DFT results

- strontium pyroantimonate weberite, substitutional N impurity at the O site (site 2 of 3), 1 in 28: r2SCAN a 7.492 Å, b 10.43 Å, lattice constant c 7.725 Å, mean nearest-neighbor distance d_NN of the dopant site 1.997 Å, change in average atomic volume 0.534 %
- GeS2SnTe2 (space group C2/m): r2SCAN+D3(BJ) DOS within ~0.4 eV of E_F 0.388 states/eV per atom